First-principles data

At the DFT (LDA) level, Cd2GeSe4 (No. 82) shows a theoretical minimum direct band gap of 0.808 eV.
At the MS0 level, ordered Mg0.75Hg0.25S (No. 215) (-0.75% uniaxial deformation along [001]) shows a theoretical minimum direct band gap of 2.456 eV.